## AlN(0001), with three F for every four top Al atoms, ligand transfer F* + BCl3 → Cl* + BFCl2, which hands Cl to a top Al atom (originally bonded to 3 N and 3 F), 1.33 nm² cell
HSE06-D3(BJ)//r2SCAN+rVV10 results
remark: r2SCAN+rVV10 missed its lab check on barriers; a higher saddle may lie on the way; a more strongly bound state lies off this path; the polar slab has an unscreened field
overall barrier including desorption (largest rise from any state to a later one): 1.78 eV

## inward diffusion of S at the Pd(111) surface, 1.7 S atoms/nm², from its most stable site on the surface to that up to 2.15 Å deep
BEEF-vdW on rescaled rev-vdW-DF2 geometries results
remark: not checked against measurements
overall barrier height excluding zero-point energy: 1.42 eV